Within r2SCAN+rVV10, PtSiSb [Pbca, no. 61] is found to have an E_f of -0.5 eV atom⁻¹.
Within r2SCAN, Mn2AlN [P63/mmc] is found to have a magnetization M of 0.0 μB per atom.
NiHf2Si2 [C2/m, no. 12] was studied in r2SCAN+DMFT at 600 K with a fixed double counting, paramagnetic, where its theoretical paramagnetic-phase band gap from dynamical mean-field theory equals 0.0 eV, its DMFT mass enhancement equals 1.04, its largest single-axis instantaneous local moment from dynamical mean-field theory equals 0.96 μ_B and its largest long-time local moment (z component, paramagnetic DMFT) equals 0.04 μ_B.
an InZnPSe(11-20) slab [R3m, no. 160] was studied in r2SCAN+rVV10, where its specific surface energy equals 0.7 J m⁻².
Within r2SCAN, NiCaGe3 [I4mm, no. 107] is found to have a magnetization M of 0.0 μB per atom.
Within HSE06, Bi2Si3O9 [P63/m, no. 176] is found to have a theoretical band-gap energy of 5.1 eV.
Within r2SCAN+rVV10, a TlSr3N(21-30) slab [P63/mmc, no. 194] is found to have a specific surface energy of 0.6 J m⁻².
Sr3Pd4As4 [Immm] was studied in r2SCAN+rVV10, where its shear modulus of elasticity equals 33 GPa and its Young's modulus (Y) equals 88 GPa.
Within r2SCAN+rVV10, a CuK2P(100) slab [Cmcm, no. 63] is found to have an ionization potential of 1.6 eV.
a RhCrTi2(212) slab [P4/mmm, no. 123] was studied in r2SCAN, where its specific surface energy equals 2.5 J m⁻².
elpasolite AlNaRb2F6 was studied in G₀W₀@r2SCAN (with r2SCAN's spin-orbit coupling added), where its smallest direct bandgap in single-shot GW (G₀W₀) with spin–orbit effects equals 12.21 eV and its theoretical G₀W₀+SOC gap difference Eg(direct) − Eg(fundamental) equals 0.00 eV.
CeFe2Al10 [Cmcm] was studied in r2SCAN, where its maximum magnetic moment on an individual atom equals 1.23 μ_B, its Js equals 0.00 T and its abs(P(EF)) equals 0.00 %.
Within r2SCAN, Pb3CdZr5 [P63/mcm, no. 193] is found to have a density of 9.66 g/cc, an E_hull (compound itself excluded from the hull) of -10 meV atom⁻¹, an atomization energy per atom of 4.57 eV atom⁻¹ and a Fermi-level density of states of 0.66 per eV per atom.
NiRe [P4/mmm, no. 123] was studied in r2SCAN, where its B0 equals 308 GPa.
stetindite (cerium(IV) silicate) was studied in r2SCAN, where its density equals 5.06 g/cc, its E_hull (compound itself excluded from the hull) equals 22 meV atom⁻¹ and its atomization energy per atom equals 6.68 eV atom⁻¹.
Within r2SCAN, Ti4N [C2/m, no. 12] is found to have a shear modulus of elasticity of 91 GPa and a Young's modulus (Y) of 227 GPa.
Within r2SCAN, YGe3 [Cmcm, no. 63] is found to have a density of 6.15 g/cc, an E_hull (compound itself excluded from the hull) of 41 meV atom⁻¹ and a Fermi-level density of states of 0.30 per eV per atom.
AlNiDy4 [F-43m, no. 216] was studied in r2SCAN, where its B0 equals 63 GPa.
Within r2SCAN+rVV10, cryolite-type sodium hexafluoroscandate is found to have a theoretical band-gap energy of 8.0 eV.
Within r2SCAN+rVV10, Pb3TiO6 [Cmc21] is found to have a theoretical band-gap energy of 1.4 eV.
When BaTiO3 (tetragonal, P4mm) is measured, the density is 6000 kg/m³. Within r2SCAN, rhombohedral barium titanate [R3m, no. 160] is found to have a density of 5.94 g/cc, an E_hull (compound itself excluded from the hull) of -41 meV atom⁻¹ and an atomization energy per atom of 6.46 eV atom⁻¹.
GaMgLa3SrO8 [Amm2, no. 38] was studied in HSE06, where its E_f equals -3.0 eV atom⁻¹.
Within r2SCAN+rVV10, ordered GaSb0.125As0.875 [F-43m, no. 216] is found to have a magnetization M of 0.0 μB per atom.
BeAg2SiS4 [Pc, no. 7] was studied in r2SCAN, where its E_f equals -0.7 eV atom⁻¹.
Within AFQMC on cohesion (against r2SCAN), ordered CuAlSe0.5S1.5 [C2, no. 5] is found to have a cohesive energy correction ΔE_coh from AFQMC of 0.03 eV atom⁻¹.
ordered AlSb0.5P0.5 [I-42d, no. 122] was studied in AFQMC on cohesion (with the RPA's size correction), where its E_coh (AFQMC) equals 3.866 eV atom⁻¹ and its ratio of the correlation contribution to the total cohesive energy equals 43 %.
BiS2 [C2/m] was studied in rev-vdW-DF2, where its E_f equals -0.3 eV atom⁻¹.
Al7Fe5Ho [Imm2, no. 44] was studied in r2SCAN, where its density equals 5.60 g/cc, its E_hull (compound itself excluded from the hull) equals -3 meV atom⁻¹ and its Fermi-level density of states equals 0.37 per eV per atom.
chalcopyrite silver gallium selenide was studied in DD-r2SCANH with spin-orbit coupling, where its energy by which the lowest direct gap exceeds the band gap with the DD-r2SCANH functional equals 0.00 eV.
Within r2SCAN+rVV10, ZnNaAs [P4/nmm, no. 129] is found to have a B0 of 46 GPa.
CuZn2AlS4 [I-4] was studied in r2SCAN, where its E_f equals -1.0 eV atom⁻¹.
ordered MgTe0.75Se0.25 [Pm-3m, no. 221] was studied in r2SCAN, where its shear modulus of elasticity equals 36 GPa and its Young's modulus (Y) equals 88 GPa.